gas-phase electron-impact dissociative ionization TeO$_2$(OH)$_2$ + e⁻ → TeO$_2$(OH)⁺ (rearranged) + OH + 2e⁻ by ωB97M-V//ωB97X-D3(BJ) (remark: not checked against measurements) => thermodynamic energy threshold E$_{thr}$ at 0 K 11.96 eV
gas-phase dissociative electron attachment e⁻ + ZnMe(OCH2CF3) → ZnMe⁻ + OCH2CF3 by B2GP-PLYP-D3(BJ)//ωB97X-D3(BJ) (remark: not checked against measurements) => thermodynamic energy threshold E$_{thr}$ at 0 K 3.27 eV
gas-phase dissociative electron attachment e⁻ + GaMe(O2CH) → Ga(O2CH)⁻ (rearranged) + CH3 by ωB97M-V//ωB97X-D3(BJ) (remark: not checked against measurements) => thermodynamic energy threshold E$_{thr}$ at 0 K 0.95 eV
the gas-phase dissociative ionization e⁻ + SiF(NMe2)3 → SiF(NMe2)2 + NMe2⁺ + 2 e⁻ by ωB97M-V//ωB97X-D3(BJ) (remark: not checked against measurements; a ground state's spin is unsure; the ion is taken intact, though it has a lower isomer) => thermodynamic energy threshold E$_{thr}$ at 0 K 13.25 eV
gas-phase dissociative ionization e⁻ + MoCpMe(CO) → MoCp(CO)⁺ + CH3 + 2 e⁻ by PBE0-D3(BJ)//ωB97X-D3(BJ) (remark: not checked against measurements; a ground state's spin is unsure) => thermodynamic energy threshold E$_{thr}$ at 0 K 8.80 eV
electron-attachment-induced fragmentation of vapor-phase SOF$_4$ into SOF$_3$⁻ and neutral F by ωB97M-V//ωB97X-D3(BJ) (remark: not checked against measurements) => thermodynamic energy threshold E$_{thr}$ at 0 K -0.65 eV
the gas-phase dissociative ionization e⁻ + ZnH(CF3) → ZnH⁺ + CF3 + 2 e⁻ by ωB97M-V//ωB97X-D3(BJ) (remark: not checked against measurements) => thermodynamic energy threshold E$_{thr}$ at 0 K 11.04 eV
the gas-phase ion-pair formation e⁻ + TaCl3(NEtMe) → TaCl3⁻ + NEtMe⁺ (rearranged) + e⁻ by ωB97M-V//ωB97X-D3(BJ) (remark: not checked against measurements; a ground state's spin is unsure) => thermodynamic energy threshold E$_{thr}$ at 0 K 7.65 eV
gas-phase dissociative ionization e⁻ + AlF3(PMe3) → AlF2(PMe3)⁺ + F + 2 e⁻ by PBE0-D3(BJ)//ωB97X-D3(BJ) (remark: not checked against measurements) => thermodynamic energy threshold E$_{thr}$ at 0 K 12.46 eV
dissociative electron attachment to gas-phase B(OH) giving OH⁻ and B by CCSD(T)//ωB97X-D3(BJ) (remark: not checked against measurements) => thermodynamic energy threshold E$_{thr}$ at 0 K 4.90 eV
the gas-phase dissociative electron attachment e⁻ + Si(iPr)Cl3 → Si(iPr)Cl2⁻ + Cl by CCSD(T)//ωB97X-D3(BJ) (remark: not checked against measurements) => thermodynamic energy threshold E$_{thr}$ at 0 K 2.53 eV
dissociative ionization of gaseous AcOH into OAc + H⁺ + 2 e⁻ by electron impact, parent molecule: acetic acid by CCSD(T)//ωB97X-D3(BJ) => thermodynamic energy threshold E$_{thr}$ at 0 K 18.27 eV
the gas-phase dissociative electron attachment e⁻ + SnH2(NH3) → SnH(NH3)⁻ (as loosely held pieces) + H by ωB97M-V//ωB97X-D3(BJ) (remark: not checked against measurements) => thermodynamic energy threshold E$_{thr}$ at 0 K 2.10 eV
gas-phase dissociative ionization e⁻ + LaCp → La⁺ + Cp + 2 e⁻ by PBE0-D3(BJ)//ωB97X-D3(BJ) (remark: not checked against measurements; a ground state's spin is unsure; an atom's spin-orbit lowering may be too small) => thermodynamic energy threshold E$_{thr}$ at 0 K 9.59 eV
gas-phase dissociative ionization e⁻ + TiCl2(OMe)2 → TiCl(OMe)2 + Cl⁺ + 2 e⁻ by B2GP-PLYP-D3(BJ)//ωB97X-D3(BJ) (remark: not checked against measurements) => thermodynamic energy threshold E$_{thr}$ at 0 K 17.15 eV
dissociative ionization of gaseous SOCl into SO + Cl⁺ + 2 e⁻ by electron impact by B2GP-PLYP-D3(BJ)//ωB97X-D3(BJ) (remark: not checked against measurements) => thermodynamic energy threshold E$_{thr}$ at 0 K 15.10 eV
the gas-phase dissociative electron attachment e⁻ + Ta(SiMe3)Cl4 → TaCl4 + SiMe3⁻ by PBE0-D3(BJ)//ωB97X-D3(BJ) (remark: not checked against measurements) => thermodynamic energy threshold E$_{thr}$ at 0 K 1.35 eV
polar dissociation of an isolated FeH(CO)$_2$ molecule to Fe(CO)$_2$⁺ and H⁻ by electron impact by CCSD(T)//ωB97X-D3(BJ) (remark: not checked against measurements; a ground state's spin is unsure) => thermodynamic energy threshold E$_{thr}$ at 0 K 8.15 eV
ion-pair production in the gas phase (e + Mo(C$_2$H$_4$)(CO) → C$_2$H$_4$⁺ + Mo(CO)⁻ + e) by ωB97M-V//ωB97X-D3(BJ) (remark: not checked against measurements; a ground state's spin is unsure; spin-contaminated) => thermodynamic energy threshold E$_{thr}$ at 0 K 10.88 eV
the gas-phase dissociative ionization e⁻ + AsH(CF3) → AsH + CF3⁺ + 2 e⁻ by r²SCAN-D4//ωB97X-D3(BJ) (remark: not checked against measurements) => thermodynamic energy threshold E$_{thr}$ at 0 K 11.52 eV
the gas-phase dissociative electron attachment e⁻ + W(iPr)F5 → WF5 + iPr⁻ by ωB97M-V//ωB97X-D3(BJ) (remark: not checked against measurements) => thermodynamic energy threshold E$_{thr}$ at 0 K 2.07 eV
dissociation of an isolated MnO$_2$F molecule into MnO$_2$ and F⁻ upon capture of a free electron by CCSD(T)//ωB97X-D3(BJ) (remark: not checked against measurements; some of this molecule's thresholds have a large triples correction; a ground state's spin is unsure; spin-contaminated) => thermodynamic energy threshold E$_{thr}$ at 0 K 1.26 eV
electron-induced dipolar dissociation (DD) of an isolated Ru(CO) molecule into [CO]⁺ and Ru⁻ by r²SCAN-D4//ωB97X-D3(BJ) (remark: not checked against measurements; an atom's spin-orbit lowering may be too small) => thermodynamic energy threshold E$_{thr}$ at 0 K 15.42 eV
dissociative ionization of gaseous POCl$_2$ into POCl + Cl⁺ + 2 e⁻ by electron impact by ωB97M-V//ωB97X-D3(BJ) (remark: not checked against measurements) => thermodynamic energy threshold E$_{thr}$ at 0 K 14.55 eV